Crystal & System & Theory & Remark & Result \\
\hline
thermal atomic layer deposition of MoSi₂ from MoOCl₄, followed by Si₂Cl₆ and then H₂, on the Si-terminated (112) surface of tetragonal MoSi₂ & doses: 10 Pa for 2 s then 100 Pa for 10 s then 100 Pa for 10 s, with 5 s purges & a mean-field microkinetic model on rev-vdW-DF2 (worse than guessing on published processes) & this model missed its lab check; some by-products' volatility is assumed; saturation is unsure, as dense layers rebuild the surface; no growth of MoSi2, with solid SiO2 favoured; that may be false, as this functional puts deposition too far uphill & net Mo growth per cycle (200 °C) 0.00 atoms/nm²; net Si growth per cycle (200 °C) 0.00 atoms/nm²; net Mo growth per cycle (400 °C) 0.00 atoms/nm²; net Si growth per cycle (400 °C) 0.00 atoms/nm² \\
Mo deposition on an Mo(110) substrate by thermal ALD with sequential exposures to MoF₅ and then B₂H₆ & doses: 10 Pa for 2 s then 100 Pa for 10 s, with 5 s purges & a mean-field microkinetic model on r²SCAN+rVV10//rev-vdW-DF2 (worse than guessing on published processes) & this model missed its lab check; unlimited, CVD-like growth from an endless supply of gas, with solid MoB favoured; the outcome rests on a by-product's vapour pressure, which is very unsure & net Mo growth per cycle (200 °C) 1.6 atoms/nm² \\
thermal ALD of Mo3Si on Si-terminated Mo3Si(110) from MoF5, then Si3H8 & doses: 10 Pa for 2 s then 100 Pa for 10 s, with 5 s purges & a mean-field microkinetic model on optB88-vdW//rev-vdW-DF2 (worse than guessing on published processes) & this model missed its lab check; growth from the precursor alone may be false; some by-products' volatility is assumed; saturation is unsure, as dense layers rebuild the surface; self-limited growth, off the film's composition & net Mo growth per cycle (100 °C) 1.7 atoms/nm²; net Si growth per cycle (100 °C) 3.4 atoms/nm² \\